First-principles data

We ran r2SCAN on HSE06 geometries on an interstitial N atom in C (carbon) (Fd-3m) (charge 0, spin 1/2, about C2v symmetry, nucleus: C with 1 N at 1.27 Å and 2 C at 1.42 Å, with the most spin) (remark: in a test radical the isotropic part was over 25% off the all-electron value) and found that its isotropic HFCC for ¹³C is 141 MHz and its dipolar ¹³C hyperfine coupling constant T (A∥ = a_iso + 2T) is 86.0 MHz.

When a missing Si atom complexed with an interstitial F atom in 4H-silicon carbide (4H polytype, charge -2, spin 1/2, on the quasi-cubic site of Si, about Cs symmetry, nucleus: C with 4 Si at 1.86 to 1.90 Å, 2.86 Å from the atom with the most spin, mean of 2 alike) is calculated with r2SCAN on HSE06 geometries (remark: in a test radical the isotropic part was over 25% off the all-electron value), the isotropic HFCC for ¹³C is 18.0 MHz and the dipolar ¹³C hyperfine coupling constant T (A∥ = a_iso + 2T) is 4.04 MHz.